First-principles data

Formula, Symmetry, Case, Functional, Remark, Result
short-circuited Fe(001)/BaTiO3(001)/Fe(001) capacitor with a tetragonal P4mm film, -, "single-domain BaO-terminated slab, 17 cation layers thick, bcc Fe constrained to the slab's in-plane lattice, abrupt contacts", r²SCAN+rVV10, not checked against measurements, out-of-plane strain εzz in the middle of the film (vs. bulk at the same in-plane lattice constants) -0.7 %; avg. out-of-plane polar cation–anion offset (bulk) 0.14 Å
uncovered (110) face of tungsten, -, "surface W atom (bonded to H and 10 W, and to C of the adsorbate; level with the adsorbate-free surface's top heavy atom; one of 4 alike) beside reacted HfCp2Me2 (split into C10H10Hf (on W) and 2 × CH3 (on W)), surface coverage 0.88 nm⁻²", r²SCAN ΔSCF on r²SCAN+rVV10 geometries, "its lab check passed, but had no case like this; other products may be lower", tungsten 4f7/2 electron binding energy below the Fermi level after calibration against a single experimental peak 31.20 eV; ΔBE(W 4f7/2) vs. the substrate peak -0.19 eV; initial-state contribution to the W 4f7/2 core-level shift relative to the substrate peak -0.08 eV; W 4f7/2 final-state shift vs. the substrate line -0.11 eV
amorphous Si3N4, -, "reaction Si-N + H2 → Si-H + H-N of one molecule with one Si-N bond, at one 1.74 Å bond picked as typical, with the attacked Si bonded to 4 N, and the leaving N to 3 Si at angles of 93° and 145° to the bond", r²SCAN+rVV10, this method missed its lab check on reaction energies; a learned potential made the glass; the attacked bond doesn't fully break, reaction energy relative to the gas-phase molecule and the pristine glass (negative = exothermic) 1.13 eV
F_O defect in a-In-Ga-Zn-O with a cation ratio of In:Ga:Zn = 1:1:2, -, O site originally coordinated by two Ga at 1.84 and 1.88 Å and one Zn at 1.97 Å, DFT-HSE06, a learned potential made the glass; not checked against measurements; one site in one model; includes a lasting rearrangement of the glass, "reaction energy for filling the oxygen vacancy with ½F2 (charge state 0 → +1, Fermi level at the CBM, negative if favorable) -4.64 eV; reaction energy for filling the oxygen vacancy with ½F2 (charge state +2 → +1, Fermi level at the CBM, negative if favorable) -3.89 eV"
"Zr-doped β-Ga2O3 (C2/m, 2.5% of Ga sites substituted, 9.5×10²⁰ cm⁻³)", -, "ordered array of neutral impurities, 6 nearest-neighbor O, pure host's r2SCAN lattice, spin-orbit coupling neglected", HSE06 on r²SCAN geometries, not checked against measurements, "EF − EC (rigid-band approximation, undoped host at the same electron concentration) 1.044 eV; density of states at the Fermi energy for a rigid-band model of the pristine host with equal electron density 1.7e+21 per eV per cm³"
surface dissociation step CH2CHCH* + * → CH2CHC* + H* on Co/Si-terminated CoSi(100), -, -, harmonic transition-state theory on optB88-vdW//rev-vdW-DF2, the same calculation in rev-vdW-DF2 missed its lab check on barriers, "200 °C forward rate constant, log10(k/s⁻¹) 4.4; 300 °C forward rate constant, log10(k/s⁻¹) 5.9; 400 °C forward rate constant, log10(k/s⁻¹) 7.0; log₁₀(k_−1/s⁻¹), reverse step, per site with θ = 1 for each reacting adsorbate, T = 300 °C 8.9"
amorphous SiO2 with 4.1 OH per nm², -, "reaction O-[C4H12NSi]* + Hf(MeCp)2Me2 → O-Hf(MeCp)2Me* + [C4H12NSi]Me (Hf(MeCp)2Me2 = dimethylbis(methylcyclopentadienyl)hafnium) at a full inhibitor layer of bis(dimethylamino)dimethylsilane (bound by SiMe2(NMe2)2 + H* → SiC4H12N* + C2H7N; 2.1 per nm²), less one molecule per cell,, 1.45 nm² cell, gas at 10 Pa", transition-state theory on HSE06-D3(BJ)//r²SCAN+rVV10, "not checked against measurements; a higher saddle may lie on the way; from a constrained structure, not a true saddle; one patch of a glass that a learned potential made; the reference layer relaxed to a lower form; the slab has a lower form; the true top may be higher; with estimated vibrations", "log10 of the net turnover frequency in s⁻¹ at 150 °C, neglecting competing reactions -26.5; log10 of the net turnover frequency in s⁻¹ at 250 °C, neglecting competing reactions -22.0; log10 of the net turnover frequency in s⁻¹ at 350 °C, neglecting competing reactions -18.8"
the reaction star-C4* → CCC* + C* on Mo(321), -, star-C4: three bare carbon atoms around a fourth, RPBE//rev-vdW-DF2, -, activation energy (Ea) relative to the adsorbed reactant state 0.22 eV
reaction Ir(EtCp)* → Ir* + (EtCp)* on Ir(211), -, -, rev-vdW-DF2, "the saddle has no imaginary mode on a rigid slab; the barrier may be too low, as DFT didn't follow the whole path; a much lower path may exist", "Ir-C bond length in the transition state (breaking bond) 2.45 Å; Q_ads^TS (Bader, net) -0.15 e; change in forward activation energy on including zero-point energy -0.13 eV"
SrZnSi, "P63/mmc, hexagonal", relaxed using the r2SCAN functional, r²SCAN + Boltzmann transport with a constant mean free path, not checked against measurements, "three-axis-averaged transverse orbital Δρ/ρ(0) at Bℓ = 100 T nm (ℓ the mean free path) 1.6 %; three-axis-averaged transverse orbital Δρ/ρ(0) at Bℓ = 1000 T nm (ℓ the mean free path) 77 %; orbital magnetoresistance with field parallel to current (average of three axes, B times mean free path = 100 T nm) 0.061 %; orbital magnetoresistance with field parallel to current (average of three axes, B times mean free path = 1000 T nm) 1.6 %"
RhAl, "Pm-3m, cubic", "oxygen in an interstitial position (O_i), lowest-energy site, O coordinated by 2 Al", DFT-r2SCAN, -, Bader charge on O -1.52 e; Bader atomic volume of oxygen 9.8 Å^3
an isolated pair of neutral Pt and Pb atoms, -, "lowest electronic state found, classical scattering by the repulsive part of the potential, Pt striking Pb at rest, by laboratory energy", scalar-relativistic r²SCAN, not checked against measurements, nuclear stopping cross section at 194 eV 592 eV Å²; nuclear stopping cross section at 582 eV 1190 eV Å²; nuclear stopping cross section at 1942 eV 2340 eV Å²; nuclear stopping cross section at 5825 eV 4050 eV Å²
gaseous ZrHCl2⁻, -, "triplet, anion of: dichlorohydridozirconium", B2GP-PLYP-D3(BJ)//ωB97X-D3(BJ), "the singlet is spin-contaminated, so the true gap may differ much; a ground state's spin is unsure", "singlet–triplet splitting ΔEST (singlet minus triplet, no ZPE) 0.06 eV"
amorphous In-Ga-Zn-O (In:Ga:Zn = 3:1:2), -, "Zn atom (bonded to 4 O at 1.92 to 2.03 Å), non-defective cell, melt-quench realization 2", DFT-r2SCAN, such values missed their lab check; a learned potential made the glass, QCC C_Q for Zn-67 -15.8 MHz; ηQ 0.71
Si4O5N2 on (001)-oriented Si, -, "Si atom (bonded to 1 O at 1.67 Å, 1 H at 1.73 Å, 1 N at 1.75 Å and 2 Si at 2.36 to 2.41 Å; bonded to the added H; 0.8 Å into the Si from the interface) at interstitial H (charge -1; 1.9 Å into the Si from the interface) in a stack", HSE06 ΔSCF, atoms' shifts narrowly missed their lab check; one small model of the interface; the frozen core made Si's shifts 12% too large in test molecules, Si 2p CLS vs. the same atom with the defect absent -0.96 eV
amorphous MoO3 with 4.1 OH/nm² (model of the native oxide on Mo), -, "MoO2Cl2 adsorbed on a full inhibitor layer of butanethiol (bound by BuSH + OH* → C4H9S* + H2O; 4.1 per nm²), lateral cell area: 1.46 nm²", r²SCAN+rVV10, not checked against measurements; one patch of a glass that a learned potential made, molecular adsorption energy (negative if bound) -0.61 eV
a-HfO2 (6.7 OH/nm²), -, "reaction InMe3 → InMe2* + Me* (InMe3 = trimethylindium), lateral cell area: 1.19 nm²", HSE06-D3(BJ)//r²SCAN+rVV10, r2SCAN+rVV10 missed its lab check on barriers; one patch of a glass that a learned potential made; the saddle may be that of another motion, reaction barrier from the adsorbed state 0.46 eV; energy of the transition state with respect to the separated reactants -0.91 eV
substitutional Ta on the Zr site in freestanding 1T-ZrS2 monolayer, -, -, DFT-HSE06, a charge is only barely stable; such values missed their lab check, (0/-1) CTL above the VBM 2.02 eV; (0/-1) CTL below the CBM 0.03 eV; ε(0/-1) vs. vacuum -5.08 eV; (-1/-2) CTL above the VBM 2.42 eV; (-1/-2) CTL below the CBM -0.36 eV; ε(-1/-2) vs. vacuum -4.69 eV
Sn-substituted rutile TiO2 (1 Sn_Ti per 8-f.u. cell), -, "coherent (101) epilayer on SnO2 substrate, SG P1, ideal rutile crystal axes, single domain, 0 K, const. strain", r²SCAN+rVV10 with PBEsol's Born charges and ε∞, "this method missed its lab check; for one orientation of the dopants; the cell is polar, so this may be a frozen ferroelectric's response; undoped rutile TiO2 comes out much too soft", "cross-plane relative permittivity εr from the D–E chord between ±1 MV/cm 114; induced out-of-plane polarisation at a field of 1 MV/cm, in the stiffer sense 9.99 μC/cm2; energy density ∫E dP on charging to 1 MV/cm in the stiffer of the two out-of-plane directions 4.90 J/cm³"
gold–bismuth neutral-atom pair in isolation, -, "most stable electronic state found, E = 0 for the dissociated atoms", scalar-relativistic CCSD(T), not checked against measurements, energy relative to the separated atoms at R = 0.9 Å 655.9 eV; energy relative to the separated atoms at R = 1 Å 413.8 eV; energy relative to the separated atoms at R = 1.1 Å 266.3 eV
Si, -, "rhodium in an interstitial position (Rh_i), charge 0, spin 1/2, about C2v symmetry, nucleus: Si with 4 Si at 2.32 to 2.40 Å and 1 Rh at 2.41 Å, 2.41 Å from the atom with the most spin, mean of 2 alike", DD-PBE0 on HSE06 geometries, sensitive to the k-mesh; the isotropic part lacks core polarization, Fermi-contact hyperfine coupling a for silicon-29 -6.52 MHz; anisotropic ²⁹Si hyperfine constant b (A∥ = a + 2b) -8.80 MHz
wurtzite GaN, P63mc, "O on N's site next to interstitial F, charge +1, spin 1/2, about C1 symmetry, nucleus: O with 4 Ga at 1.94 to 2.14 Å, part of the defect, 3.91 Å from the atom with the most spin", DD-PBE0 on HSE06 geometries, this charge is never the stable one, isotropic hyperfine interaction with the oxygen-17 nucleus 0.35 MHz; ¹⁷O dipolar hyperfine coupling T (A∥ = a_iso + 2T) -0.39 MHz; ¹⁷O CQ -2.33 MHz; integrated spin magnetization in the atom's Voronoi volume 0.001 electrons
Mo3Si, "Pm-3n, cubic", "oxygen trapped by the molybdenum vacancy, O coordinated by 1 Si and 2 Mo, vacancy formation energy included, O referenced to O2 gas and removed Mo to elemental Mo", DFT-r2SCAN, not checked against measurements, dissolution energy neglecting zero-point vibrations 0.71 eV; dissolution energy including zero-point vibrational energy 0.73 eV
Ru2Si, "Pnma, orthorhombic", "ruthenium vacancy (V_Ru), Ru 4c site with nearest-neighbor Si at 2.44 Å", PBEsol + defect scattering theory, not checked against measurements, "average residual resistivity per at.% over crystal directions, dilute limit 46.4 μΩ cm per at.%"
the aqueous cleavage of the Si-Si bond of SiH2(SiH3)-SiH3 (a cluster model of silicon) by water (helped by F⁻), -, "3 further explicit waters, etchant at 1 mol/L, direct path with no adduct", r²SCAN-D4/SMD//B3LYP-D4, "this method missed its lab check; no saddle was found, so a constrained structure stands in for it", "first-step activation free energy measured from the separated reactants (Si–O formation with Si–Si scission and H transfer, 25 °C) 116.0 kJ mol⁻¹"
amorphous In-Ga-Zn oxide (In:Ga:Zn = 5:1:3), -, "Ga atom (neighbours O at 1.80, 1.83 and 1.90 Å; H at 1.68 Å; nearest metal Zn at 3.16 Å; 1.68 Å from the defect) at an O vacancy holding one H (charge 0; as H on metal; the missing O was bonded to 2 In, 1 Ga and 1 Zn; nearest metals Ga at 2.0 Å, In at 2.1 Å, In at 2.2 Å, Zn at 2.4 Å and In at 3.4 Å)", HSE06 on r²SCAN geometries, a learned potential made the glass; this form is never the stable one in HSE06, s contribution to the local spin moment in the PAW sphere 0.006 electrons; atomic p spin population (PAW sphere) 0.014 electrons; local d spin magnetization in the PAW sphere 0.004 electrons
am-InGaZnO4, -, "O atom (bonded to 1 In and 2 Ga; to 3 Ga without the defect; 2.56 Å from the defect) at interstitial H (charge -1; as H on metal; nearest metals Ga at 1.5 Å, Zn at 2.3 Å, Ga at 2.5 Å, Ga at 2.9 Å and Zn at 3.0 Å)", HSE06 on r²SCAN geometries, such values missed their lab check; a learned potential made the glass; the structure isn't a minimum in HSE06; usually not the lowest form at this charge, ¹⁷O quadrupole coupling constant (C_Q) 5.70 MHz
180-degree domain wall lying in (010) in ferroelectric Pca21 Hf0.5Zr0.5O2, -, "with the tetragonal pattern reversed and the polar layers in register, which is locally Pbca, cations ordered in planes that alternate along a", r²SCAN+rVV10, not checked against measurements, "calculated E_gap (of a single domain, on the supercell's k-mesh) 4.6 eV; calculated E_gap (with the walls, on the supercell's k-mesh) 4.5 eV; ΔE_VBM relative to a single domain -0.01 eV; conduction band edge relative to a single domain's -0.11 eV"
a-Si:H with 10 at.% H (H12Si108 model), -, "reaction Si-H + HF → Si-F + H2 of one molecule with one Si-H bond, at one 1.5 Å bond picked as typical, with the attacked Si bonded to H at 1.50, Si at 2.30, Si at 2.30 and Si at 2.36 Å, and the leaving H to 1 Si, with the molecule beside it, before it reacts", r²SCAN+rVV10, a learned potential made the glass, Si···H separation of the attacked centre and the leaving atom 1.51 Å; Si(attacked)–F(molecule) distance 3.98 Å; distance between the F of the molecule and the transferred H 0.94 Å; distance of the transferred hydrogen atom from the leaving hydrogen atom 1.65 Å
"fluorinated wurtzite ZnO(10-10), with 11.9 F per nm²", -, "ligand transfer F* + Al(CH3)3 → CH3* + AlF(CH3)2, which hands CH3 to a top Zn atom (originally bonded to 4 F and 1 O), 1.34 nm² cell", r²SCAN+rVV10, "the saddle may be that of another motion; the surface is metastable, as it has a lower form", zero-point vibrational energy correction to the barrier from the adsorbed state 0.00 eV; ΔZPE‡ (separated reactants → TS) 0.07 eV
SiH3(NMe2) adsorbed on bare rutile SnO2(110), -, 0.78 intact molecules per nm², r²SCAN+rVV10, "at best metastable, as a reacted form is lower in r2SCAN+rVV10", net Bader charge of the adsorbate 0.44 e; shift in the local vacuum level above the surface upon adsorption -0.63 eV
(111)-oriented silver with a clean surface, -, "etch step XeF2(g) → F (on 3 Ag) + XeF (on 2 Ag) (XeF2 breaking its Xe-F bond), lateral cell area of 1.15 nm²", rev-vdW-DF2//r²SCAN+rVV10, not checked against measurements, reaction energy relative to the separated reactants -1.44 eV